Calculated properties

Task: estimate the RPBE result for C interstitial at the asymmetric Σ75 (3 -4 0)/(2 -11 10) grain boundary in fcc Cu (misorientation 52.2°) (MLIP stability rank 1/70 (rank 1 most stable), solute coverage 1.04 atoms/nm²) (remark: not checked against measurements).
Answer: solute energy relative to that at its most favourable site in bulk Cu (negative values indicate a segregation tendency) -0.74 eV